Calculated properties

aluminum nitride; MACE-MPA-0 (machine-learned potential); bulk modulus 176 GPa; vs experimental value: bulk modulus 200 GPa
cubic argentous oxide; DFT-PBE; bulk modulus 70 GPa
Ga6P5As in #8; GFN1-xTB (tight binding); bulk modulus 57 GPa
WSnO5 in #9; DFT-PBEsol; bulk modulus 97 GPa
CdMg2PAs in #156; PET-OMAD-S (machine-learned potential); bulk modulus 60 GPa
cubic hafnium dioxide; DFT-PBE; bulk modulus 252 GPa; vs experimental value: HfO2 (PbCl2 type, Pnma): bulk modulus 340 GPa
GeSi11 in #5; Tersoff (force field); bulk modulus 96 GPa
In3AsSb2 in I-4m2; DFT (LDA); bulk modulus 50 GPa
Co5Fe2 in #139; EAM (force field); bulk modulus 157 GPa
Y4PN3 in #221; DFT-PBE; bulk modulus 125 GPa
Ga5PAs4 in #8; MACE-MPA-0 (machine-learned potential); bulk modulus 69 GPa
palladium; DFT-r2SCAN; bulk modulus 189 GPa; vs experimental value: bulk modulus 181 GPa (fcc, 298 K)
Ni3PdSi4 in #6; GFN1-xTB (tight binding) (remark: doubtful: it relaxed to a cell whose proportions differ from the given one's by over 8%); bulk modulus 101 GPa
InLiO in P4/mmm; SevenNet-l3i5 (machine-learned potential); bulk modulus 85 GPa
AlSc7N8 in #12; PET-OMat-S (machine-learned potential); bulk modulus 196 GPa
titanium orthosilicate in #22; SevenNet-0+D3(BJ) (machine-learned potential); bulk modulus 73 GPa